Simulation summary

crystal & symmetry & system & functional & remark & result \\
\hline
W2Al & - & (11-20)-oriented film, slab thickness ca. 13 Å, Miller indices {110} in the underlying cubic lattice, Pt substitution at the outermost Al positions & WC & - & mean density of states in a window of roughly ±0.2 eV centred on E_F 0.732 states/eV per atom \\
TiPtGe2 & Pmc2_1 & (010)-oriented surface, thickness t = 12.9 Å & PET-OMat-S (machine-learned potential) & - & surface energy 1.2 J/m2 \\
AlTiNbO6 & Cc & Ge_Al, sublattice concentration 1/4 & r²SCAN+rVV10 & - & substitution energy 4.5 eV \\
Ti3Ni3Ge2Si & P-62m & (10-10)-oriented surface, thickness t = 10.7 Å & BEEF-vdW & - & electron work function 3.9 eV \\
Sc2CS & P63/mmc & (11-20) surface, 3.4 Å film & PBEsol & - & EA 2.8 eV \\
Ni14GaAl & P4/mmm & neutral Al_Ni (site 2 of 5), 32-atom supercell & PBEsol+DMFT & - & largest lasting magnetic moment of any d shell in the paramagnetic regime 0.263 μ_B; instantaneous d-shell moment (maximum over sites) 1.046 μ_B \\
Tl5HgNb2S8 & C2 & two solute atoms near each other & LDA & doubtful: it includes the strain energy of another functional's geometry & E_int of the pair (< 0 for attraction) -0.667 eV \\
α-Mg2C3 & - & In_Mg, sublattice concentration 1/16 & r²SCAN+rVV10 & - & substitution energy 3.1 eV \\